Crystal & Symmetry & System & Method & Remark & Result \\
\hline
a-InGaZnO (In:Ga:Zn = 1:1:2) & - & Ga atom (bonded to 4 O; 3.59 Å from the defect) (the higher in coupling of 2 such) at an O vacancy holding two H (charge 0; as two H on metals; the missing O was bonded to 1 In, 1 Ga and 2 Zn; nearest metals In at 2.1 Å, Zn at 2.1 Å, Zn at 2.1 Å, Ga at 2.5 Å and Zn at 3.4 Å) & LAK on r²SCAN geometries & such values missed their lab check; a learned potential made the glass & C_Q(⁷¹Ga) 11.9 MHz \\
interstitial Cr in a-SiN:H with 20 at.% H & - & mean over cells' lowest sites & DD-PBE0 on r²SCAN geometries & not checked against measurements; the glass is a bond-switching model; the guest binds to a flaw of the glass in some cells & E(3+/2+) - E_VBM 0.55 eV; E(2+/0) - E_VBM 2.74 eV \\
reaction Ta(N(CH3)2)5(g) + 3 N2H4(g) → TaN(s) + 10 HCN(g) + 16 H2(g) & - & - & optB88-vdW//rev-vdW-DF2 & this method missed its lab check, putting depositions too far uphill & electronic energy change of the reaction, ΔE 15.39 eV; Gibbs reaction energy at 200 °C, all gases at 1 bar each -3.12 eV; Gibbs reaction energy at 300 °C, all gases at 1 bar each -6.12 eV; Gibbs reaction energy at 400 °C, all gases at 1 bar each -9.16 eV \\
the gas-phase dissociation Sc(NMe2)2(OH) → Sc(NMe2)2 + OH & - & - & ωB97M-V//ωB97X-D3(BJ) & not checked against measurements & bond dissociation energy (BDE) at 0 K 5.60 eV \\
product complex (PC) for Nb(CH3O)5 + HI → Nb(CH3O)4I + CH3OH (protolysis, gas phase) & - & singlet & ωB97X-D3(BJ) & - & length of the Nb–O bond that is cleaved in the reaction 2.36 Å; Mayer bond index of the Nb-O bond that the reaction cleaves 0.29; length of the H–I bond that is cleaved in the reaction 2.66 Å; Mayer bond index of the H-I bond that the reaction cleaves 0.06; r(Nb–I) for the bond made in the reaction 2.85 Å; Mayer bond order of the Nb–I bond formed in the reaction 0.83 \\
a-InGaZnO (In:Ga:Zn = 3:1:2) & - & metal atom (of those within 4 Å) whose 1s level changes most at an O vacancy (charge +2) & r²SCAN ΔSCF & not checked against measurements; a learned potential made the glass; without the cell's charged background, about 0.2 eV higher per unit of positive charge; some sites aren't minima in HSE06; some sites include a lasting rearrangement of the glass & In 3d binding energy minus its mean value in the defect-free film (averaged over 17 In sites) 0.44 eV; minimum In 3d core-level binding-energy shift over 17 In sites (relative to the In mean in the defect-free film) -0.03 eV; In 3d binding energy minus its mean over In atoms in the defect-free film, highest of 17 sites where the atom in question is In 0.84 eV; mean In 3d core-level binding-energy shift over the 11 sites bonded to 5 O (relative to the In mean in the defect-free film) 0.40 eV \\
freestanding ZrO2 membrane with (101) faces and 5 cation layers, derived from the polar oIII polymorph (Pca2_1) & - & polar axis c, bare & r²SCAN+rVV10 & not checked against measurements; it may have no barrier to the lower form; only metastable & bond length averaged over cation layer 1 counting inward from the face toward which the polarization points 2.040 Å; bond length averaged over cation layer 2 counting inward from the face toward which the polarization points 2.160 Å; bond length averaged over cation layer 3 counting inward from the face toward which the polarization points 2.139 Å; bond length averaged over cation layer 4 counting inward from the face toward which the polarization points 2.143 Å; bond length averaged over cation layer 5 counting inward from the face toward which the polarization points 2.071 Å \\
Mo(110) (clean surface) & - & surface Mo atom (bonded to 10 Mo, and to F and C of the adsorbate; level with the adsorbate-free surface's top heavy atom; one of 2 alike) beside intact adsorbed CF2, coverage 0.89 per nm² & RPBE ΔSCF on r²SCAN+rVV10 geometries & its lab check passed, but had no case like this; at best metastable, as a reacted form is lower & EB(Mo 3d5/2) (EF = 0, calibrated to one experimental line) 227.82 eV; Mo 3d5/2 core-level shift with respect to the substrate line -0.08 eV \\
Ru(acac)2(CO)2 adsorbed on Al-terminated RuAl(100) precovered with 1.9 acac per nm² & - & 1.61 nm² cell, acac: acetylacetonate & rev-vdW-DF2 & this method missed its lab check on clean surfaces; an adsorbed state may be short-lived & adsorption energy, with more negative values meaning stronger binding -3.86 eV; adsorption energy penalty vs. the clean surface (positive = weaker binding) 0.65 eV \\
the reaction SiHCl3* → SiCl3* + H* on Co/Si-terminated CoSi(100) precovered with 1.9 (Cp) per nm² & - & 1.56 nm² cell & harmonic transition-state theory on rev-vdW-DF2 & this method missed its lab check on clean surfaces' barriers; any barrier to entering the layer is left out; may be too fast, as any rise to the separated fragments isn't counted & base-10 logarithm of the reaction probability per incident gas molecule at 300 °C, if not blocked by the layer -1.2 \\
extra Ag atom in OSG (SiCOH) with a CH3:Si ratio of 1:3 & - & charge -1, mean over cells' lowest sites & r²SCAN & the glass is a bond-switching model & q_Bader(Ag) 0.05 e; M_tot 0.0 μ_B \\
α-quartz SiO2 & - & complex formed by a Zr substitutional on Si and the O self-interstitial, net spin 0 μB at charge 0 and 1 μB at charge -1 & r²SCAN + one-dimensional multiphonon theory with HSE06 coupling & a lower electronic state was found; other routes probably dominate; such values missed their lab check badly, and real capture can be far faster & direct multiphonon hole capture cross-section at room temperature, charge state -1 7e-15 cm² \\
β-Si3N4(0001) terminated with 6.0 NH2 and 6.0 NH groups per nm² & - & reaction N-Zr(NH2)(NMe2)2* + NH3 → N-Zr(NH2)2(NMe2)* + HNMe2 (co-reactant's ligand exchange; following N-H* + Zr(NMe2)4 → N-Zr(NMe2)3* + HNMe2 and then N-Zr(NMe2)3* + NH3 → N-Zr(NH2)(NMe2)2* + HNMe2; the grafted Zr is bonded to one NH and one NH2 of the surface), 1.50 nm² cell & RPBE//r²SCAN+rVV10 & not checked against measurements; includes a rearrangement of the surface & reactant Ead (negative for exothermic adsorption) -0.26 eV \\
non-crystalline In-Ga oxide of metal composition In:Ga = 1:2 & - & Ga atom (bonded to 4 O; 2.69 Å from the defect) at interstitial H (charge -1; as H on metal; nearest metals Ga at 1.6 Å, In at 2.5 Å, Ga at 2.7 Å, Ga at 2.8 Å and In at 3.5 Å) & HSE06 on r²SCAN geometries & such values missed their lab check; a learned potential made the glass; usually not the lowest form at this charge; includes a lasting rearrangement of the glass & C_Q(⁷¹Ga) 28.5 MHz \\
O vacancy near the amorphous HfO2/amorphous SiO2 interface & - & 1.4 Å into the amorphous SiO2 from interface 2, total charge +1, reaction: H in the O vacancy → the vacancy + H on a nearby anion & HSE06 & one path at one site in one model; an end point may not be fully relaxed; may include a change elsewhere in the stack; the reactants have a lower arrangement; not checked against measurements & energy change of the reaction (products minus reactants) 0.87 eV \\
near-interface hydrogen interstitial in SiO2/4H-SiC(11-20) & - & 1.8 Å into the amorphous SiO2 from interface 1, bonded to 1 O at charge +1, bonded to 1 O at charge -1, Fermi level at the VBM of 4H-SiC, against H2 molecules & HISS & one site in one model; its rebonding leaves an atom further out short of a bond; the defect moves or rebonds away from this site; its depth differs with its charge; not checked against measurements & formation energy for a defect charge of +1 -3.12 eV \\
isolated Si adatom on Ni(100) & - & - & RPBE & the same calculation in r2SCAN+rVV10 missed its lab check on barriers & activation energy for adatom hopping along the easiest direction 0.976 eV; E_exch, barrier for swapping with a top-layer atom 0.696 eV \\
bixbyite In2O3 & - & Mo substitutional on In, charge +2, spin 1/2, on the In site with 6 O at a mean 2.19 Å, about C2 symmetry, nucleus: In with 6 O at 2.17 to 2.22 Å, 5.12 Å from the atom with the most spin & HSE06 & - & ¹¹⁵In nuclear quadrupole coupling constant -82.9 MHz; EFG asymmetry parameter η 0.43; Voronoi atomic spin population ρ 0.000 electrons \\
tmm ligand loss from Ru(tmm)(CO)3* to give Ru(CO)3* and tmm* on Ru(0001) & - & tmm: trimethylenemethane & harmonic transition-state theory on r²SCAN+rVV10//rev-vdW-DF2 & the same calculation in rev-vdW-DF2 missed its lab check on barriers; a ligand is bound by another atom than usual; DFT didn't follow the whole path & log10 kb (s⁻¹ per site, unit coverages) at 300 °C -0.6 \\
polar orthorhombic (Pca21) Hf0.5Zr0.5O2 with Ag on 6.25% of the cation sites and compensating vacancies on 4.69% of the O sites & - & stress-free, one quasi-random Hf15Zr15Ag2O61 cell, uniform polarization reversal through the tetragonal structure & r²SCAN+rVV10 & not checked against measurements; the tetragonal structure is distorted & energy difference between the reversed and initial states at fixed dopant positions 15.4 meV per formula unit; spontaneous polarization Ps (half the switched charge along c) 35.2 μC cm⁻² \\
zinc-blende ZnSe & F-43m & H on Se's site, charge +1, H relaxed off the site & HSE06 & - & on-site force constant of H along the softest direction 1.4 eV/Å²; H self-force constant in the principal direction of intermediate stiffness 2.1 eV/Å²; on-site force constant of H along the stiffest direction 4.9 eV/Å² \\
SiO2/Si0.5Ge0.5(001) stack with the Si0.5Ge0.5 coherently strained to silicon & - & O atom (bonded to 2 Si at 1.64 to 1.65 Å with an angle of 134°; 2.5 Å from the defect's centre; 2.1 Å into the amorphous SiO2 from the interface) at an O vacancy (charge 0; 0.7 Å into the amorphous SiO2 from the interface) in a stack & PBEsol ΔSCF on HSE06 geometries & atoms' shifts narrowly missed their lab check; one small model of the interface; the alloy is an ordered stand-in & O 1s core-level shift (CLS) referenced to the same atom in the defect-free cell -0.42 eV; O 1s core-level shift in the initial-state approximation, with respect to the same atom in the absence of the defect -0.01 eV; final-state contribution to the O 1s core-level shift relative to the same atom without the defect -0.41 eV \\
monoclinic HfO2 & - & complex formed by a Ba substitutional on Hf and a H interstitial, net spin 1 μB at charge -2 and 0 μB at charge -3 & DD-r²SCAN & one charge is never the lowest (negative U); such barriers missed their lab check, and real ones can be far lower & Marcus activation energy for electron capture by the defect in charge state -2 0.45 eV \\
amorphous In-Zn oxide (In:Zn = 1:2) & - & O atom (bonded to 4 Zn at 1.94 to 2.04 Å), defect-free, quenched sample 7 & r²SCAN & such values missed their lab check; a learned potential made the glass; the sign means little, as η is near 1 & ¹⁷O quadrupole coupling C_Q (eQV_zz/h) 1.23 MHz; EFG asymmetry parameter η 0.90 \\
gas-phase ligand exchange PtH2(CH3)Cp + BH3 → PtH3Cp + BH2CH3 & - & - & transition-state theory with Eckart tunneling on PW6B95-D3(BJ)//ωB97X-D3(BJ) & not checked against measurements; a lower saddle may exist; part of the path wasn't followed, so the barrier may be higher & log10 k_HPL at 100 °C (k in cm³/molecule/s) -21.6; log10 k_HPL at 200 °C (k in cm³/molecule/s) -19.8; log10 k_HPL at 300 °C (k in cm³/molecule/s) -18.6; log10 k_HPL at 400 °C (k in cm³/molecule/s) -17.7 \\
Si vacancy near the interface of a HfO2/SiO2 stack on Si(110) & - & 4.4 Å into the Si from interface 1, the upper (110) face of Si against SiO2, at a site bonded to 4 Si & r²SCAN & one site in one model; one charge is only metastable; a nearby site is lower; a lower state of another sort isn't counted; the same calculation in HSE06 missed its lab check & thermodynamic transition level ε(+2/+1) relative to the Si valence band maximum -0.32 eV; thermodynamic transition level ε(+1/0) relative to the Si valence band maximum -0.09 eV \\
atomic C on the ferromagnetic Co(0001) surface & - & 2.1 C atoms/nm², most stable site & BEEF-vdW on rescaled rev-vdW-DF2 geometries & the same calculation in rev-vdW-DF2 missed its lab check on pure metals & energy of adsorption per C atom from CH4 gas, releasing 2 H2 to the gas phase (negative for an exothermic reaction) 2.14 eV \\
Ge dangling bond bonded to two O atoms and one Ge atom near the interface between GeO2 and Ge(001) in model 2 & - & 1.1 Å into the amorphous GeO2 from interface 1, total charge 0, reaction: Ge-H + H2O → Ge-OH + H2 & HSE06 & one path at one site in one model; an end point may not be fully relaxed; the path dips below its end; not checked against measurements & energy change of the reaction (products minus reactants) 0.40 eV \\
0.5 ML O(3-fold hollow)/W(110)-(2×1) & - & surface W atom (bonded to H, O and 10 W, and to S of the adsorbate; 1.1 Å below the adsorbate-free surface's top heavy atom) beside reacted EtSH (split into C2H5S (on W) and H (on W)), coverage 0.88 per nm² & PBEsol ΔSCF on r²SCAN+rVV10 geometries & its lab check passed, but had no case like this; other products may be lower & EB(W 4f7/2) (EF = 0, calibrated to one experimental line) 31.66 eV; W 4f7/2 core-level shift with respect to the substrate line 0.26 eV \\
conversion of adsorbed MoO2Cl2 and adsorbed SiI3 into adsorbed MoO2Cl and adsorbed SiClI3 on Si-terminated Mo5Si3(110) & - & - & rev-vdW-DF2 & this method missed its lab check; close to its periodic image, so may depend on the cell's size; the barrier may be far too high, as the top wasn't joined to the reactant; no saddle, as the path falls straight to the products & forward barrier on the proposed reaction coordinate, measured from the reactants adsorbed apart from each other 0.52 eV \\
aniline adsorbed on GaN(10-10), with one NH2 on each top Ga and one H on each top N & - & coverage 1.01 per nm², intact & RPBE-D3//r²SCAN+rVV10 & not checked against measurements & Ead (negative values indicate attraction to the surface) -0.69 eV \\
non-crystalline In-Ga oxide of metal composition In:Ga = 3:1 & - & O atom (bonded to 3 In and 1 Ga at 2.02 to 2.37 Å), defect-free, quenched sample 6 & r²SCAN & such values missed their lab check; a learned potential made the glass & ¹⁷O quadrupole coupling C_Q (eQV_zz/h) 2.46 MHz; EFG asymmetry parameter η 0.44 \\